r2SCAN gives an O vacancy close to the o-HfO2(100)/a-SiO2 heterointerface (0.6 Å into the amorphous SiO2 from interface 1, at a site bonded to 1 Hf + 1 Si) (remark: one site in one model; the same calculation in HSE06 missed its lab check) a trap energy above the o-HfO2 valence band maximum, +2/0 transition of 2.66 eV.